Task: estimate the transition-state theory on ωB97M-V//r²SCAN+rVV10 result for the reaction Ru(tmm)(CO)3 → Ru(tmm)(CO)2* + CO (Ru(tmm)(CO)3 = tricarbonyl(trimethylenemethane)ruthenium) at a full inhibitor layer of 1,3-diisopropylimidazol-2-ylidene (bound by IiPr + H* → C9H17N2*; 0.7 per nm²) on methylated a-SiO2 representing SiOCH, with surface densities of 2.8 nm⁻² for Si-CH3 and 1.4 nm⁻² for OH (1.45 nm² cell, gas at 10 Pa) (remark: not checked against measurements; from a constrained structure, not a true saddle; one patch of a glass that a learned potential made; the slab may have a lower form; with estimated vibrations).
Answer: log₁₀ of the net reaction rate per surface site (s⁻¹) at 150 °C, side reactions ignored -25.1, log₁₀ of the net reaction rate per surface site (s⁻¹) at 250 °C, side reactions ignored -20.4 and log₁₀ of the net reaction rate per surface site (s⁻¹) at 350 °C, side reactions ignored -17.2

Task: estimate the transition-state theory on optB88-vdW//r²SCAN+rVV10 result for the reaction Ru(EtCp)2 → C14H17Ru* + H* (by C-H scission; Ru(EtCp)2 = bis(ethylcyclopentadienyl)ruthenium) at a full inhibitor layer of butanoic acid (bound by nPrCOOH → C4H7O2* + ½ H2; 6.1 per nm²) on pristine Cu(111) (1.48 nm² cell, gas at 10 Pa) (remark: not checked against measurements; a surface atom is drawn up, over an unknown barrier; from a constrained structure, not a true saddle; the final products' energy is unknown; with estimated vibrations).
Answer: log₁₀ of the net reaction rate per surface site (s⁻¹) at 150 °C, side reactions ignored -38.0, log₁₀ of the net reaction rate per surface site (s⁻¹) at 250 °C, side reactions ignored -30.8 and log₁₀ of the net reaction rate per surface site (s⁻¹) at 350 °C, side reactions ignored -25.9

Q: What does transition-state theory on optB88-vdW//r²SCAN+rVV10 give for the reaction CoCp2 → C10H9Co* + H* (by C-H scission; CoCp2 = bis(cyclopentadienyl)cobalt) at a full inhibitor layer of bis(dimethylamino)dimethylsilane (bound by SiMe2(NMe2)2 → SiC6H17N2* + ½ H2; 1.9 per nm²), less one molecule per cell, on pristine Ru(0001) (1.57 nm² cell, gas at 10 Pa) (remark: not checked against measurements; assumes that the H is carried off; with estimated vibrations)?
A: The log₁₀ of the net reaction rate per surface site (s⁻¹) at 150 °C, side reactions ignored is 4.3, the log₁₀ of the net reaction rate per surface site (s⁻¹) at 250 °C, side reactions ignored is 4.2 and the log₁₀ of the net reaction rate per surface site (s⁻¹) at 350 °C, side reactions ignored is 4.2.

Task: estimate the transition-state theory on HSE06-D3(BJ)//r²SCAN+rVV10 result for the reaction Ru(C6H6)(chd·H)* + H2 → RuH(C6H6)* + chd·H2 on amorphous HfO2 with 6.7 OH per nm² after the reaction O-H* + Ru(C6H6)(chd) → O-Ru(C6H6)(chd·H)* (1.19 nm² cell, gas at 10 Pa) (remark: not checked against measurements; a lower path may exist; one patch of a glass that a learned potential made; other bonds change too).
Answer: log₁₀ of the net reaction rate per surface site (s⁻¹) at 150 °C, side reactions ignored -3.4, log₁₀ of the net reaction rate per surface site (s⁻¹) at 250 °C, side reactions ignored -2.1, log₁₀ of the net reaction rate per surface site (s⁻¹) at 350 °C, side reactions ignored -1.2 and log₁₀ of the net reaction rate per surface site (s⁻¹) at 450 °C, side reactions ignored -0.6

Q: What does transition-state theory on rev-vdW-DF2//r²SCAN+rVV10 give for the reaction [C6H5O3P]H* + HfCl4 → [C6H5O3P]HfCl3* + HCl at a full inhibitor layer of phenylphosphonic acid (bound by PhPO3H2 → PC6H6O3* + ½ H2; 2.0 per nm²) on pristine W(110) (1.48 nm² cell, gas at 10 Pa) (remark: not checked against measurements; with estimated vibrations)?
A: The log₁₀ of the net reaction rate per surface site (s⁻¹) at 150 °C, side reactions ignored is 3.9, the log₁₀ of the net reaction rate per surface site (s⁻¹) at 250 °C, side reactions ignored is 3.2 and the log₁₀ of the net reaction rate per surface site (s⁻¹) at 350 °C, side reactions ignored is 2.5.

Q: What does transition-state theory on optB88-vdW//r²SCAN+rVV10 give for the reaction [C2H3O2]* + Mo(CO)6 → [C2H3O2]Mo(CO)5* + CO at a full inhibitor layer of acetic acid (bound by AcOH → C2H3O2* + ½ H2; 5.6 per nm²), less one molecule per cell, on clean TiN(100) surface (1.78 nm² cell, gas at 10 Pa) (remark: not checked against measurements; an upper limit; assumes that the by-product leaves freely; other bonds change too; the final products' energy is unknown; with estimated vibrations)?
A: The log₁₀ of the net reaction rate per surface site (s⁻¹) at 150 °C, side reactions ignored is -7.8, the log₁₀ of the net reaction rate per surface site (s⁻¹) at 250 °C, side reactions ignored is -6.8 and the log₁₀ of the net reaction rate per surface site (s⁻¹) at 350 °C, side reactions ignored is -6.1.

Q: What does transition-state theory on r²SCAN+rVV10 give for the reaction MoF6 → MoF5* + F* at a full inhibitor layer of butanal (bound by butanal → C4H7O* + ½ H2; 5.9 per nm²), less one molecule per cell, on bare Mo(110) (1.54 nm² cell, gas at 10 Pa) (remark: not checked against measurements; from a constrained structure, not a true saddle; other bonds change too; the adsorbed precursor is ionized, so this holds only at about one per cell; the inhibitors move aside, over an unknown barrier; the product can fall back, so it assumes a further step that takes 1 s; the top may be a constrained point on the way into the layer; with estimated vibrations)?
A: The log₁₀ of the net reaction rate per surface site (s⁻¹) at 250 °C, side reactions ignored is 4.2, the log₁₀ of the net reaction rate per surface site (s⁻¹) at 400 °C, side reactions ignored is 4.1 and the log₁₀ of the net reaction rate per surface site (s⁻¹) at 550 °C, side reactions ignored is 3.5.